First-principles data

Within DFT-r2SCAN, Tm₆ZnSb₂ (P6̄2m, no. 189) (face: (0 0 1)) is found to have a surface energy of the lowest termination of (001) of 0.98 J/m² and a work function of the lowest termination of (001) of 3.34 eV. Within DFT-r2SCAN, Sr₂Zr₃N₅ (R3̄m, no. 166) (face: (0 0 1)) is found to have a surface energy of the lowest termination of (001) of 1.24 J/m² and a work function of the lowest termination of (001) of 3.20 eV. Zr₈Ru₂N₅ (P4/mmm, no. 123) (face: (0 0 1)) was studied in DFT-r2SCAN, where its surface energy of the lowest termination of (001) equals 1.29 J/m² and its work function of the lowest termination of (001) equals 1.89 eV. Ni₅Rh₂Ga (P4/mmm, no. 123) (face: (0 0 1), element: Rh) was studied in DFT-r2SCAN, where its surface energy of the lowest termination of (001) equals 2.22 J/m² and its share of Rh in (001) as seen from above equals 51 %.